Formula; Case; Method; Remark; Adsorption energy before reaction (negative if bound) [eV]; Reaction energy (from the separated reactants to the separated products) [eV]; Reaction energy (from the separated reactants to the adsorbed products, before desorption) [eV]; Desorption energy of the gaseous product [eV]
α-cristobalite SiO2(101) with 4.9 single Si-OH groups per nm²; "reaction O-Ni(C5H5)* + N2H4 → O-Ni(NHNH2)* + CpH (co-reactant's ligand exchange; following O-H* + NiCp2 → O-Ni(C5H5)* + CpH; the grafted Ni is bonded to one O of the surface), 1.63 nm² cell"; HSE06-D3(BJ)//r2SCAN+rVV10; not checked against measurements; -1.18; 0.56; 0.56; 0.00
H-passivated Ge(111), one H per top Ge; reaction Ge-H* + ZnEt2 → Ge-ZnEt* + C2H6 (ligand exchange on a hydrogen-ended surface), 1.25 nm² cell; r2SCAN+rVV10; not checked against measurements; -0.42; -1.26; -1.50; 0.24